First-principles data

crystal, symmetry, case, functional, remark, result
"NH2- and NH-covered beta-phase Si3N4(10-10) (4.5 and 4.5 per nm², respectively)", -, "In atom (bonded to 3 C, and to N of the surface) of intact adsorbed InMe3, coverage 0.76 per nm²", HSE06 ΔSCF on r2SCAN+rVV10 geometries, "its lab check passed, but had no case like this; its calibration, in a metal, may not carry over", binding energy Eb of the indium 3d5/2 level with respect to the vacuum level of the surface without adsorbates (calibrated to one measured line) 448.00 eV
an extra Ag atom in borosilicate glass with four B to 15 Si, -, mean over cells' lowest sites, r2SCAN meta-GGA, not checked against measurements; the glass is a bond-switching model, trap level Et − Ev (+/0) 3.94 eV; trap level Et − Ev (0/-) 4.97 eV
amorphous-phase Ga2O3, -, "O atom (bonded to 3 Ga; 3.49 Å from the defect) at an O vacancy holding one H (charge +1; as H on metal; the missing O was bonded to 3 Ga; nearest metals Ga at 1.6 Å, Ga at 2.8 Å, Ga at 3.0 Å, Ga at 3.1 Å and Ga at 3.3 Å)", r2SCAN meta-GGA, "not checked against measurements; a learned potential made the glass; without the cell's charged background, about 0.2 eV higher per unit of positive charge; with the core hole its sign may differ", "O 1s XPS binding energy shift (initial-state approximation) referenced to the mean of all O sites in the defect-free film 0.01 eV; O 1s BE shift (initial state only, same atom, defective minus pristine) -0.15 eV"
"Sc,P-codoped polar orthorhombic HfO2 (Pca2₁) with 3.12% Sc and 3.12% P on the cation sites", -, "stress-free, one quasi-random Hf30ScPO64 cell, uniform polarization reversal with the polar and spacer layers swapping roles", r2SCAN+rVV10, not checked against measurements; another path to the same state is lower, barrier height for polarization switching 87.6 meV per formula unit
dizinc stannate (Zn2SnO4), P4122, point defect In_Sn, HSE06 hybrid DFT, -, "minimum In–O interatomic distance in charge state +1 2.08 angstrom; distance of the In atom from the lattice site, charge +1 0.28 angstrom; minimum In–O interatomic distance in charge state -1 2.11 angstrom; distance of the In atom from the lattice site, charge -1 0.03 angstrom"
wurtzite AlN, P63mc, "Zn on Al's site next to a vacancy of N, charge +2, atom: Al with 4 N at 1.82 to 2.22 Å and 1 Al at 2.64 Å, 2.6 Å from the defect", HSE06 ΔSCF on r2SCAN geometries, "such values missed their lab check, which had only other elements", change in aluminum 2p binding energy from its perfect-crystal value 1.44 eV
"hydroxylated anatase TiO2(001), with 4.7 terminal OH per nm²", -, "Ti atom (in I3Ti; bonded to 3 I, and to 2 O of the surface) of the adsorbed product of the step O-H* + TiI4 → O-TiI3* + HI, coverage 0.78 per nm²", PBEsol ΔSCF on r2SCAN+rVV10 geometries, "its lab check passed, but had no case like this; the real surface's full reconstruction is left out; its calibration, in a metal, may not carry over; the product may have lower forms; less sure for a transition metal in a compound", binding energy Eb of the titanium 2p3/2 level with respect to the vacuum level of the surface without adsorbates (calibrated to one measured line) 461.99 eV
"w-AlN(0001) capacitor (Pt(111) electrodes, shorted, V = 0)", -, "8 cation planes thick, fcc Pt strained to fit the film, abrupt single-domain model, with 1/3 N removed and 1/3 O added for each outermost cation at its top interface, polarized away from the top interface", r2SCAN+rVV10, the same calculation in HSE06 missed its lab check; an electrode reconstructed, electron barrier Φe at the interface with negative bound polarization charge 3.39 eV; Φn (P pointing toward the interface) 3.51 eV; hole barrier height for polarization directed away from the interface 1.55 eV; EF − EV at the interface that the polarisation points towards 1.42 eV